DFT results

PET-OMat-S (machine-learned potential) predicts that Cu6 Pt1 (space group I4/mmm) has a bulk modulus K of 154 GPa.

r²SCAN-L predicts that Te$_\text{W}$ in Al1 O4 W1 (space group Cmmm) (on 1 of 4 sublattice sites) has an electronic DOS in a window of about ±0.4 eV centered on the Fermi energy of 0.202 states/eV per atom.

HSE gives Cl$_\text{F}$ (next to 1 Na and 2 Y) in ordered Na$_{0.5}$Li$_{0.5}$YF$_{4}$ (space group Cmcm) (on 1 of 16 sublattice sites) a ΔE$_{sub}$ of 2.89 eV.

GGA-PBEsol predicts that ordered Mg$_{0.4}$Cd$_{0.2}$Zn$_{0.4}$Se (space group Imm2) has an E$_{form}$ of -0.86 eV atom⁻¹.

HSE predicts that an ultrathin sheet of Br2 S2 Zr1 has an EA of 4.31 eV.

r²SCAN+rVV10 predicts that Mn$_\text{Ti}$ in Ir1 Si1 Ti1 (space group P31m) (on 1 of 9 sublattice sites) has an electronic DOS in a window of about ±0.4 eV centered on the Fermi energy of 0.563 states/eV per atom, a spin polarisation in the vicinity of the Fermi level of -1.39 %, a M$_{tot}$ per cell of 3.365 Bohr magnetons and a maximum local spin moment of 3.811 Bohr magnetons.

r²SCAN predicts that a (11$\bar{2}$0) slab of ordered Mg$_{0.25}$Zn$_{0.75}$S$_{0.25}$Se$_{0.75}$ (space group P3m1) (film 6.0 angstroms in thickness) has a surface energy per unit area of 0.43 J m⁻².

r²SCAN predicts that V$_\text{Y}^{×}$ in O1 Y3 (space group P6$_{3}$22) (Y-rich case, periodic cell with 24 atoms) has an E$_{f}$ of 1.98 eV.

HSE predicts that Vac$_\text{Hf}^{×}$ (next to 3 Hf, 1 Nb and 12 V) in Hf3 Nb1 V8 (space group Cm) (36-atom cell, chemical potentials of the pure elements) (remark: doubtful: it includes the strain energy of another functional's geometry) has an E$_{f}$ of 2.84 eV.

EAM (force field) gives Co5 Cu1 Ni5 (space group Cm) a bulk modulus K of 176 GPa.

GGA-PBEsol gives O12 V6 W1 (space group R$\bar{3}$) a bulk modulus K of 225 GPa.

WC predicts that MgZnGeO4 (space group Cm) has an E$_{form}$ of -1.81 eV atom⁻¹.

BEEF-vdW predicts that a (100) slab of Nb2 Si2 W1 (space group P4/mbm) (film 9.8 angstroms in thickness) (remark: doubtful: it includes the strain energy of another functional's geometry) has a surface energy per unit area of 2.51 J m⁻².

HSE gives In$_\text{Au}$ in Au2 Pt1 Zn1 (space group P4/mmm) (on 1 of 16 sublattice sites) a ΔE$_{sub}$ of -0.40 eV.

GGA-PBEsol gives a (001) slab of Al8 Fe1 Rh2 (space group Immm) (film 16.0 angstroms in thickness) (remark: not the ground state) a surface energy per unit area of 1.81 J m⁻².

rev-vdW-DF2 gives the (100) surface of CsCuF3 (space group I4/mcm) (6.5 Å film) a vacuum work function of 5.51 eV.